Computed values

We ran HSE06 hybrid DFT on the Ti–Ca complex (Ti_Al–Ca_Al) in wurtzite AlN (charge -1, spin 1/2, about Cs symmetry, nucleus: Al with 4 N at 1.83 to 1.90 Å, 3.1 Å from the atom with the most spin, mean of 2 alike) and found that its quadrupole coupling eQVzz/h of ²⁷Al is -4.50 MHz, its field-gradient asymmetry η is 0.82, its net spin on the atom (in its Voronoi cell) is 0.004 electrons, its net s spin on the atom (in its PAW sphere) is 0.002 electrons, its net p spin on the atom (in its PAW sphere) is 0.001 electrons and its net d spin on the atom (in its PAW sphere) is 0.001 electrons.

We ran PBEsol on HSE06 geometries on the Mg–Ga complex (Mg_Al–Ga_Al) in theta-Al₂O₃ (charge 0, spin 1/2, on the Al site with 4 O at a mean 1.77 Å and the Al site with 6 O at a mean 1.93 Å, about C1 symmetry, nucleus: Al with 6 O at 1.87 to 1.97 Å, 1.97 Å from the atom with the most spin) (remark: HSE06, which gave the structure, may spread the hole too far) and found that its quadrupole coupling eQVzz/h of ²⁷Al is 3.47 MHz and its net spin on the atom (in its Voronoi cell) is -0.004 electrons.